According to r²SCAN+rVV10, SiCl₄/hydroxylated anatase TiO₂(001), terminal OH density 4.7 nm⁻² (adsorbed as the whole molecule, 0.78 per square nanometre) (remark: the real surface's reconstruction is left out) has a shortest bond from adsorbate Cl to surface Ti of 2.48 Å, a shortest bond from adsorbate Si to surface O of 1.65 Å, a shortest hydrogen bond (O-H···Cl, from the surface's H to the acceptor) of 2.41 Å and a largest change in Si-Cl bond length on adsorption of 0.259 Å.

At the rev-vdW-DF2 level, cyclo[CH(SiCl)CHCHCHCH] adsorbed on Si/Ti-terminated C54-TiSi2(131) (axes a < b < c) (remark: some starts fell apart, so it may be short-lived) shows a shortest bond from adsorbate Cl to surface Ti of 2.48 Å, a shortest bond from adsorbate Si to surface Ti of 2.45 Å, a shortest bond from adsorbate Si to surface Si of 2.50 Å, a shortest bond from adsorbate C to surface Si of 1.98 Å, a shortest bond from adsorbate C to surface Ti of 2.27 Å and a Cl-Si bond length within the adsorbate of 2.30 Å.

According to rev-vdW-DF2, BCl₃ on the clean Ti-terminated TiN(111) surface (adsorbed as the whole molecule, 1.08 per square nanometre) (remark: at best metastable, as a reacted form is lower in r2SCAN+rVV10) has a shortest bond from adsorbate Cl to surface Ti of 2.49 Å.

At the rev-vdW-DF2 level, AlMe2Cl adsorbate on pristine TiC(100) (adsorbed as the whole molecule, 0.82 per square nanometre) shows a shortest bond from adsorbate Cl to surface Ti of 2.63 Å.